{"compound": "Al on Hf's site near the interface of amorphous HfO2 on amorphous Al2O3", "system": "2.2 Å into the amorphous HfO2 from interface 2, at a site bonded to 6 O", "method": "r2SCAN", "remark": "one site in one model; shallow levels aren't counted", "stable charge state at the VBM of amorphous HfO2 [e]": 1, "equilibrium defect charge in the n-type limit, EF = EC of amorphous HfO2 [e]": -1}
{"compound": "Hf-site Ge near the a-HfO2/a-SiO2 interface", "system": "7-coordinated site (all O) in amorphous HfO2, 0.1 Å away from interface 2", "method": "HISS", "remark": "one site in one model; shallow levels aren't counted; includes a wider rearrangement of the stack", "stable charge state at the VBM of amorphous HfO2 [e]": 2, "equilibrium defect charge in the n-type limit, EF = EC of amorphous HfO2 [e]": -2}